DFT results

r²SCAN run on YAgSeS in R-3m finished: band centre from the valence band top (filled shells, S 3p) = -2.39 eV
r2SCAN+rVV10 run on BaPb4Te5 in Immm finished: band centre from the valence band top (filled shells, Te 5s) = -10.23 eV, electrons per atom (filled shells, Te 5p) = 4.6, band centre from the valence band top (filled shells, Te 5p) = -1.59 eV
r2SCAN+rVV10 run on Rb2NaI3 in Immm finished: electron density of states mass = 0.33 m_e, effective density of conduction states at 300 K = 4.7e+18 per cm³, distance to the next conduction band = 1.47 eV, hole mass = 2.3 m_e, hole density of states mass = 2.5 m_e, effective density of valence states at 300 K = 1e+20 per cm³
r2SCAN+rVV10 run on RbK2LiI4 in Cmcm finished: formation energy = -1.60 eV/atom
r²SCAN run on Pd4Pt4Sn in I4/mmm finished: colour CIELAB (L*) = 85, colour CIELAB (a*) = 0.00, colour CIELAB (b*) = 4, colour CIELAB (C*) = 4
r²SCAN run on Co2AuSe4 in Fd-3m finished: formation energy = -0.27 eV/atom
r2SCAN shifted to the HSE06 gap run on magnesium selenite in Pnma finished: refractive index at long wavelengths = 1.75, electronic permittivity = 3.05, refractive index at 589 nm = 1.77, birefringence at long wavelengths = 0.185, birefringence at 589 nm = 0.198, Abbe number = 43
r²SCAN run on SrAu10Zn2 in Fmmm finished: states at the Fermi level per eV per atom of its element (Sr 4d) = 0.32, states at the Fermi level per eV per atom of its element (Au 5d) = 0.071, states at the Fermi level per eV per atom of its element (Zn 3d) = 0.009
HSE06 run on RbNp2S6 in Immm finished: computed band gap = 0.00 eV
r²SCAN run on ErPt2Si in Pnma finished: wavelength (dip in reflectance) = 740 nm, reflectance (dip in reflectance) = 46 %
r²SCAN run on Ca2Pd2Ag in Immm finished: volume = 21.8 Å³/atom
r2SCAN+U run on NaCrV2O7 in C2 finished: quadrupole coupling size (Cr) = 2.95 MHz, highest NQR line (Cr) = 1.49 MHz, field gradient Vzz (V) = 4.42 ×10²¹ V/m², field gradient's asymmetry (V) = 0.60, quadrupole coupling size (V) = 5.55 MHz, highest NQR line (V) = 1.15 MHz
r²SCAN run on RbCaCuH4 in P21/m finished: mean Bader charge (Rb) = 0.79 e, mean Bader charge (Ca) = 1.49 e, mean Bader charge (Cu) = 0.03 e, mean Bader charge (H) = -0.58 e
r²SCAN run on Cr2FeRhN in Pmm2 finished: nearest neighbours (Cr–N) = 1.94 Å, nearest neighbours (Fe–N) = 1.95 Å, nearest neighbours (Fe–Rh) = 2.64 Å
r²SCAN run on MgIrIn2 in Cmcm finished: mean Bader basin volume (Mg) = 7.1 Å³, mean Bader basin volume (Ir) = 29.9 Å³, mean Bader basin volume (In) = 22.1 Å³
r²SCAN run on Y3Cu in P4/mmm finished: states at the Fermi level per eV per atom of its element (Y 4d) = 0.95, states at the Fermi level per eV per atom of its element (Cu 3d) = 0.15